CsF6PdSr in Imma was studied in r2SCAN shifted to the HSE06 gap, where its optical absorption edge at 1 μm⁻¹ (direct transitions only) equals 3.26 eV, its theoretical excess of the optical onset over the energy gap equals 0.01 eV, its optical absorption edge at 10 μm⁻¹ (direct transitions only) equals 3.27 eV, its absorption coefficient at 589 nm from direct transitions equals 0.00 per μm and its photovoltaic efficiency limit of a 0.5 μm film from direct optical transitions equals 2.5 %.
Within r2SCAN+rVV10 shifted to the HSE06 gap, C12H12CoN10O10S2 in P-1 is found to have an optical absorption edge at 1 μm⁻¹ (direct transitions only) of 5.38 eV, a theoretical excess of the optical onset over the energy gap of 1.14 eV, an optical absorption edge at 10 μm⁻¹ (direct transitions only) of 6.70 eV, an absorption coefficient at 589 nm from direct transitions of 0.00 per μm and a photovoltaic efficiency limit of a 0.5 μm film from direct optical transitions of 0.0 %.
K2MgNp3O12 in C2/m was studied in r2SCAN shifted to the HSE06 gap, where its optical absorption edge at 1 μm⁻¹ (direct transitions only) equals 2.88 eV, its theoretical excess of the optical onset over the energy gap equals 0.04 eV, its optical absorption edge at 10 μm⁻¹ (direct transitions only) equals 4.13 eV, its absorption coefficient at 589 nm from direct transitions equals 0.00 per μm and its photovoltaic efficiency limit of a 0.5 μm film from direct optical transitions equals 1.6 %.
BBrO3Pb2 in P321 was studied in r2SCAN shifted to the HSE06 gap with spin–orbit coupling, where its optical absorption edge at 1 μm⁻¹ (direct transitions only) equals 4.00 eV, its theoretical excess of the optical onset over the energy gap equals 0.09 eV, its optical absorption edge at 10 μm⁻¹ (direct transitions only) equals 4.21 eV, its absorption coefficient at 589 nm from direct transitions equals 0.00 per μm and its photovoltaic efficiency limit of a 0.5 μm film from direct optical transitions equals 0.0 %.
Within r2SCAN shifted to the HSE06 gap, Al3Ba2FO6 in P-1 is found to have an optical absorption edge at 1 μm⁻¹ (direct transitions only) of 6.74 eV, a theoretical excess of the optical onset over the energy gap of 0.69 eV, an optical absorption edge at 10 μm⁻¹ (direct transitions only) of 7.32 eV, an absorption coefficient at 589 nm from direct transitions of 0.00 per μm and a photovoltaic efficiency limit of a 0.5 μm film from direct optical transitions of 0.0 %.
Within r2SCAN shifted to the HSE06 gap, ClH2LaSe2 in P21/m is found to have an optical absorption edge at 1 μm⁻¹ (direct transitions only) of 3.46 eV, a theoretical excess of the optical onset over the energy gap of 0.41 eV, an optical absorption edge at 10 μm⁻¹ (direct transitions only) of 3.99 eV, an absorption coefficient at 589 nm from direct transitions of 0.00 per μm and a photovoltaic efficiency limit of a 0.5 μm film from direct optical transitions of 1.3 %.
Mg3CrN4 in Pmn21 was studied in r2SCAN shifted to the HSE06 gap, where its optical absorption edge at 1 μm⁻¹ (direct transitions only) equals 3.06 eV, its theoretical excess of the optical onset over the energy gap equals 0.15 eV, its optical absorption edge at 10 μm⁻¹ (direct transitions only) equals 3.13 eV, its absorption coefficient at 589 nm from direct transitions equals 0.00 per μm and its photovoltaic efficiency limit of a 0.5 μm film from direct optical transitions equals 3.6 %.
Na3ScF6 in P21/c was studied in r2SCAN shifted to the HSE06 gap, where its optical absorption edge at 1 μm⁻¹ (direct transitions only) equals 9.33 eV, its theoretical excess of the optical onset over the energy gap equals 0.00 eV, its optical absorption edge at 10 μm⁻¹ (direct transitions only) equals 9.38 eV, its absorption coefficient at 589 nm from direct transitions equals 0.00 per μm and its photovoltaic efficiency limit of a 0.5 μm film from direct optical transitions equals 0.0 %.
Within r2SCAN shifted to the HSE06 gap, C6CuFeN6Rb2 in I4/mmm is found to have an optical absorption edge at 1 μm⁻¹ (direct transitions only) of 5.88 eV, a theoretical excess of the optical onset over the energy gap of 2.23 eV, an optical absorption edge at 10 μm⁻¹ (direct transitions only) of 5.97 eV, an absorption coefficient at 589 nm from direct transitions of 0.00 per μm and a photovoltaic efficiency limit of a 0.5 μm film from direct optical transitions of 0.0 %.
Within r2SCAN+rVV10 shifted to the HSE06 gap, C3H3O3F4 in C2/c is found to have an optical absorption edge at 1 μm⁻¹ (direct transitions only) of 6.71 eV, a theoretical excess of the optical onset over the energy gap of 0.07 eV, an optical absorption edge at 10 μm⁻¹ (direct transitions only) of 6.76 eV, an absorption coefficient at 589 nm from direct transitions of 0.00 per μm and a photovoltaic efficiency limit of a 0.5 μm film from direct optical transitions of 0.0 %.
B2Be2CaFKO6 in P-31c was studied in r2SCAN shifted to the HSE06 gap, where its optical absorption edge at 1 μm⁻¹ (direct transitions only) equals 7.50 eV, its theoretical excess of the optical onset over the energy gap equals 0.36 eV, its optical absorption edge at 10 μm⁻¹ (direct transitions only) equals 8.39 eV, its absorption coefficient at 589 nm from direct transitions equals 0.00 per μm and its photovoltaic efficiency limit of a 0.5 μm film from direct optical transitions equals 0.0 %.
Li2O4PbTi in Pmn21 was studied in r2SCAN shifted to the HSE06 gap with spin–orbit coupling, where its optical absorption edge at 1 μm⁻¹ (direct transitions only) equals 4.19 eV, its theoretical excess of the optical onset over the energy gap equals 0.05 eV, its optical absorption edge at 10 μm⁻¹ (direct transitions only) equals 4.33 eV, its absorption coefficient at 589 nm from direct transitions equals 0.00 per μm and its photovoltaic efficiency limit of a 0.5 μm film from direct optical transitions equals 0.0 %.
CuHgF4 in I4/mcm was studied in r2SCAN shifted to the HSE06 gap, where its optical absorption edge at 1 μm⁻¹ (direct transitions only) equals 4.40 eV, its theoretical excess of the optical onset over the energy gap equals 0.61 eV, its optical absorption edge at 10 μm⁻¹ (direct transitions only) equals 4.56 eV, its absorption coefficient at 589 nm from direct transitions equals 0.00 per μm and its photovoltaic efficiency limit of a 0.5 μm film from direct optical transitions equals 0.0 %.
NbO5Se in P1 was studied in r2SCAN+rVV10 shifted to the HSE06 gap, where its optical absorption edge at 1 μm⁻¹ (direct transitions only) equals 4.35 eV, its theoretical excess of the optical onset over the energy gap equals 0.15 eV, its optical absorption edge at 10 μm⁻¹ (direct transitions only) equals 4.49 eV, its absorption coefficient at 589 nm from direct transitions equals 0.00 per μm and its photovoltaic efficiency limit of a 0.5 μm film from direct optical transitions equals 0.0 %.
B3Ca4KO9 in Ama2 was studied in r2SCAN shifted to the HSE06 gap, where its optical absorption edge at 1 μm⁻¹ (direct transitions only) equals 7.20 eV, its theoretical excess of the optical onset over the energy gap equals 0.71 eV, its optical absorption edge at 10 μm⁻¹ (direct transitions only) equals 7.85 eV, its absorption coefficient at 589 nm from direct transitions equals 0.00 per μm and its photovoltaic efficiency limit of a 0.5 μm film from direct optical transitions equals 0.0 %.
Cs3KBi2O5 in Cm was studied in r2SCAN+rVV10 shifted to the HSE06 gap, where its optical absorption edge at 1 μm⁻¹ (direct transitions only) equals 3.86 eV, its theoretical excess of the optical onset over the energy gap equals 0.04 eV, its optical absorption edge at 10 μm⁻¹ (direct transitions only) equals 4.06 eV, its absorption coefficient at 589 nm from direct transitions equals 0.00 per μm and its photovoltaic efficiency limit of a 0.5 μm film from direct optical transitions equals 0.1 %.
Within r2SCAN+rVV10 shifted to the HSE06 gap, Na2GeO2(OH)2·5H2O in P21 is found to have an optical absorption edge at 1 μm⁻¹ (direct transitions only) of 6.46 eV, a theoretical excess of the optical onset over the energy gap of 0.35 eV, an optical absorption edge at 10 μm⁻¹ (direct transitions only) of 7.17 eV, an absorption coefficient at 589 nm from direct transitions of 0.00 per μm and a photovoltaic efficiency limit of a 0.5 μm film from direct optical transitions of 0.0 %.
moganite-type aluminium orthophosphate in P2/c was studied in r2SCAN shifted to the HSE06 gap, where its optical absorption edge at 1 μm⁻¹ (direct transitions only) equals 9.07 eV, its theoretical excess of the optical onset over the energy gap equals 1.36 eV, its optical absorption edge at 10 μm⁻¹ (direct transitions only) equals 9.59 eV, its absorption coefficient at 589 nm from direct transitions equals 0.00 per μm and its photovoltaic efficiency limit of a 0.5 μm film from direct optical transitions equals 0.0 %.
Within r2SCAN+rVV10 shifted to the HSE06 gap, C12H8Cl2N2 in P21/c is found to have an optical absorption edge at 1 μm⁻¹ (direct transitions only) of 3.00 eV, a theoretical excess of the optical onset over the energy gap of 0.02 eV, an optical absorption edge at 10 μm⁻¹ (direct transitions only) of 3.04 eV, an absorption coefficient at 589 nm from direct transitions of 0.00 per μm and a photovoltaic efficiency limit of a 0.5 μm film from direct optical transitions of 4.5 %.
Within r2SCAN shifted to the HSE06 gap, strontium diselenite in P-1 is found to have an optical absorption edge at 1 μm⁻¹ (direct transitions only) of 4.80 eV, a theoretical excess of the optical onset over the energy gap of 0.06 eV, an optical absorption edge at 10 μm⁻¹ (direct transitions only) of 5.00 eV, an absorption coefficient at 589 nm from direct transitions of 0.00 per μm and a photovoltaic efficiency limit of a 0.5 μm film from direct optical transitions of 0.0 %.
B3BeLiO8Sr2 in P21/c was studied in r2SCAN shifted to the HSE06 gap, where its optical absorption edge at 1 μm⁻¹ (direct transitions only) equals 7.28 eV, its theoretical excess of the optical onset over the energy gap equals 0.70 eV, its optical absorption edge at 10 μm⁻¹ (direct transitions only) equals 8.39 eV, its absorption coefficient at 589 nm from direct transitions equals 0.00 per μm and its photovoltaic efficiency limit of a 0.5 μm film from direct optical transitions equals 0.0 %.
Within r2SCAN+rVV10 shifted to the HSE06 gap, Na2CaPbCl6 in R3 is found to have an optical absorption edge at 1 μm⁻¹ (direct transitions only) of 5.34 eV, a theoretical excess of the optical onset over the energy gap of 0.01 eV, an optical absorption edge at 10 μm⁻¹ (direct transitions only) of 5.61 eV, an absorption coefficient at 589 nm from direct transitions of 0.00 per μm and a photovoltaic efficiency limit of a 0.5 μm film from direct optical transitions of 0.0 %.
Sr2MgBr6 in P21/c was studied in r2SCAN+rVV10 shifted to the HSE06 gap, where its optical absorption edge at 1 μm⁻¹ (direct transitions only) equals 5.70 eV, its theoretical excess of the optical onset over the energy gap equals 0.10 eV, its optical absorption edge at 10 μm⁻¹ (direct transitions only) equals 6.43 eV, its absorption coefficient at 589 nm from direct transitions equals 0.00 per μm and its photovoltaic efficiency limit of a 0.5 μm film from direct optical transitions equals 0.0 %.
Within r2SCAN shifted to the HSE06 gap, KY(SeO3)2 in Pnma is found to have an optical absorption edge at 1 μm⁻¹ (direct transitions only) of 5.91 eV, a theoretical excess of the optical onset over the energy gap of 0.20 eV, an optical absorption edge at 10 μm⁻¹ (direct transitions only) of 6.07 eV, an absorption coefficient at 589 nm from direct transitions of 0.00 per μm and a photovoltaic efficiency limit of a 0.5 μm film from direct optical transitions of 0.0 %.
MnO6Ra2Ta in I4/mmm was studied in r2SCAN+U shifted to the HSE06 gap, where its optical absorption edge at 1 μm⁻¹ (direct transitions only) equals 3.05 eV, its theoretical excess of the optical onset over the energy gap equals 0.32 eV, its optical absorption edge at 10 μm⁻¹ (direct transitions only) equals 4.15 eV, its absorption coefficient at 589 nm from direct transitions equals 0.00 per μm and its photovoltaic efficiency limit of a 0.5 μm film from direct optical transitions equals 3.8 %.
Within r2SCAN+rVV10 shifted to the HSE06 gap, Rb2BeSiSe4 in Fddd is found to have an optical absorption edge at 1 μm⁻¹ (direct transitions only) of 3.72 eV, a theoretical excess of the optical onset over the energy gap of 0.44 eV, an optical absorption edge at 10 μm⁻¹ (direct transitions only) of 4.54 eV, an absorption coefficient at 589 nm from direct transitions of 0.00 per μm and a photovoltaic efficiency limit of a 0.5 μm film from direct optical transitions of 0.5 %.
K2MnO7V2 in P-421m was studied in r2SCAN+U shifted to the HSE06 gap, where its optical absorption edge at 1 μm⁻¹ (direct transitions only) equals 3.48 eV, its theoretical excess of the optical onset over the energy gap equals 0.01 eV, its optical absorption edge at 10 μm⁻¹ (direct transitions only) equals 4.23 eV, its absorption coefficient at 589 nm from direct transitions equals 0.00 per μm and its photovoltaic efficiency limit of a 0.5 μm film from direct optical transitions equals 1.3 %.
Mo2O11Ta2 in R-3m was studied in r2SCAN+rVV10 shifted to the HSE06 gap, where its optical absorption edge at 1 μm⁻¹ (direct transitions only) equals 4.40 eV, its theoretical excess of the optical onset over the energy gap equals 0.34 eV, its optical absorption edge at 10 μm⁻¹ (direct transitions only) equals 4.80 eV, its absorption coefficient at 589 nm from direct transitions equals 0.00 per μm and its photovoltaic efficiency limit of a 0.5 μm film from direct optical transitions equals 0.0 %.
C30H30N8O6 in P-1 was studied in r2SCAN+rVV10 shifted to the HSE06 gap, where its optical absorption edge at 1 μm⁻¹ (direct transitions only) equals 3.56 eV, its theoretical excess of the optical onset over the energy gap equals 0.03 eV, its optical absorption edge at 10 μm⁻¹ (direct transitions only) equals 3.62 eV, its absorption coefficient at 589 nm from direct transitions equals 0.00 per μm and its photovoltaic efficiency limit of a 0.5 μm film from direct optical transitions equals 1.0 %.
Within r2SCAN shifted to the HSE06 gap, silicon(IV) oxide in Cmcm is found to have an optical absorption edge at 1 μm⁻¹ (direct transitions only) of 9.17 eV, a theoretical excess of the optical onset over the energy gap of 1.91 eV, an optical absorption edge at 10 μm⁻¹ (direct transitions only) of 9.50 eV, an absorption coefficient at 589 nm from direct transitions of 0.00 per μm and a photovoltaic efficiency limit of a 0.5 μm film from direct optical transitions of 0.0 %.
Ba2Cu5F14 in C2/c was studied in r2SCAN shifted to the HSE06 gap, where its optical absorption edge at 1 μm⁻¹ (direct transitions only) equals 4.60 eV, its theoretical excess of the optical onset over the energy gap equals 0.19 eV, its optical absorption edge at 10 μm⁻¹ (direct transitions only) equals 4.87 eV, its absorption coefficient at 589 nm from direct transitions equals 0.00 per μm and its photovoltaic efficiency limit of a 0.5 μm film from direct optical transitions equals 0.0 %.
C13H10BrN3O in P-1 was studied in r2SCAN+rVV10 shifted to the HSE06 gap, where its optical absorption edge at 1 μm⁻¹ (direct transitions only) equals 4.13 eV, its theoretical excess of the optical onset over the energy gap equals 0.01 eV, its optical absorption edge at 10 μm⁻¹ (direct transitions only) equals 4.13 eV, its absorption coefficient at 589 nm from direct transitions equals 0.00 per μm and its photovoltaic efficiency limit of a 0.5 μm film from direct optical transitions equals 0.0 %.